[r2SCAN] La2Be2GeO7 in P-421m: ε∞ (r2SCAN) = 3.66